DFT results

We ran LDA on ZrSi7C8 (space group P3m1) and found that its computed smallest direct gap is 1.080 eV. We ran PBE on GaAlIn₂P₂As₂ (space group Fmm2) and found that its computed smallest direct gap is 0.724 eV. We ran HSE03 on a 2D sheet of MoSe₂ (+1% uniaxial strain along a shortest lattice vector, other dimensions held) and found that its computed smallest direct gap is 1.685 eV. We ran PBE on ordered AlP₀.₅Sb₀.₅ (space group R3m) (+1.2% shear strain between [1-100] and [11-20]) and found that its computed smallest direct gap is 0.273 eV.